According to PBEsol on r2SCAN geometries, Ni impurity in AlSc (Pm3̄m) (rich limits from the elemental reference phases or the onset of spontaneous vacancy formation, neglecting secondary compound phases) (remark: the same calculation in r2SCAN missed its lab check; this route is in doubt) has an equilibrium E_a for Al-vacancy-assisted diffusion from the ground-state site, Sc-rich of 2.72 eV and an activation energy for Al-vacancy-mediated diffusion at equilibrium under Al-rich conditions, referenced to the most stable site of 4.53 eV.